Computed values

BCl3 adsorbate on the clean (110) face of rutile-structured GeO2 (intact molecule, surface coverage 0.93 nm^-2) was studied in HSE06-D3//r2SCAN+rVV10 (remark: not checked against measurements; depends on the slab's thickness; at best metastable, as a reacted form is lower in r2SCAN+rVV10), where its electronic adsorption energy ΔE_ads, exothermic negative equals -0.75 eV. CO adsorbate on a substrate-free MoSe2 monolayer (intact molecule, surface coverage 0.66 nm^-2) was studied in r2SCAN+rVV10 (remark: not checked against measurements), where its electronic adsorption energy ΔE_ads, exothermic negative equals -0.11 eV. Zr(NEtMe)4 adsorbed on hydroxylated bixbyite In2O3(111), with 3.4 bridging OH per nm² (intact molecule, surface coverage 0.56 nm^-2) was studied in r2SCAN+rVV10 (remark: not checked against measurements; at best metastable, as a reacted form is lower in r2SCAN+rVV10; a bond of the surface opens), where its electronic adsorption energy ΔE_ads, exothermic negative equals -1.87 eV. CF2 on the Co(0001) surface covered by one monolayer of H occupying fcc threefold hollows (intact molecule, surface coverage 1.19 nm^-2) was studied in rev-vdW-DF2 (remark: not checked against measurements; at best metastable, as a reacted form is lower in r2SCAN+rVV10), where its electronic adsorption energy ΔE_ads, exothermic negative equals -1.39 eV. Al(C2H5)3 adsorbed on Al-terminated Al3Ti(110) precovered with 2.9 N(CH3)2 per nm² (1.4 nm² cell) was studied in rev-vdW-DF2 (remark: this method missed its lab check on clean surfaces; it may split as it lands), where its adsorbate binding energy (negative = attractive) equals -0.76 eV. a SiCl3F surface species on NiSi(010) with Ni and Si in the outermost layer (axis lengths b < a < c) was studied in r2SCAN+rVV10//rev-vdW-DF2 (remark: the same calculation in rev-vdW-DF2 missed its lab check), where its adsorbate binding energy (negative = attractive) equals -0.44 eV and its formation energy (gas-phase reference states: HF, SiH4, HCl, H2) equals -4.30 eV. HF on the Si-terminated IrSi(011) surface (axes b < a < c) with a precoverage of 10.2 F per nm² (lateral cell area: 1.57 nm²) was studied in r2SCAN+rVV10//rev-vdW-DF2 (remark: the same calculation in rev-vdW-DF2 missed its lab check on clean surfaces; the surface itself rearranges; the layer rearranges into a lower form than its reference; an adsorbed state may be short-lived; the layer has a lower arrangement that the search missed; the search may have missed a lower arrangement of the layer; may include a further rebuilding of the surface), where its adsorbate binding energy (negative = attractive) equals -0.39 eV and its shift in adsorption energy vs. the clean surface (positive if weaker) equals 0.00 eV. Within RPBE//rev-vdW-DF2, Ru(dmpd)2 adsorbed on Ru(0001) precovered with 1.3 dmpd per nm² (1.59 nm² cell, dmpd: 2,4-dimethylpentadienyl) (remark: the same calculation in rev-vdW-DF2 missed its lab check on clean surfaces) is found to have an adsorbate binding energy (negative = attractive) of 1.71 eV and a shift in adsorption energy vs. the clean surface (positive if weaker) of 0.76 eV. O3 adsorbed on the (211) face of rhodium with an existing adlayer of 1.7 EtCp/nm² (lateral cell area: 1.78 nm²) was studied in optB88-vdW//rev-vdW-DF2 (remark: the same calculation in rev-vdW-DF2 missed its lab check on clean surfaces; includes a transfer of charge that depends on the cell, and is probably overstated; an adsorbed state may be short-lived; only a state on top of the layer, and a chemisorbed one may have been missed; it may split as it lands), where its adsorbate binding energy (negative = attractive) equals -0.94 eV. Within rev-vdW-DF2, H2O2 adsorbed on Ir(111) precovered with 2.9 CH2CHCH2 per nm² (1.03 nm² cell) (remark: this method missed its lab check on clean surfaces) is found to have an adsorbate binding energy (negative = attractive) of -0.58 eV. Within RPBE//rev-vdW-DF2, Ti(CH3CH(CH3)O)4 adsorbed on Si-terminated C54-TiSi2(111) precovered with 4.4 I per nm² (1.82 nm² cell) (remark: the same calculation in rev-vdW-DF2 missed its lab check on clean surfaces) is found to have an adsorbate binding energy (negative = attractive) of 0.36 eV. SiMe3(NMe2) adsorbed on GaAs(100)-(2×2), ending in As-S pairs (intact molecule, surface coverage 0.78 nm^-2) was studied in rev-vdW-DF2//r2SCAN+rVV10 (remark: not checked against measurements), where its electronic adsorption energy ΔE_ads, exothermic negative equals -0.63 eV.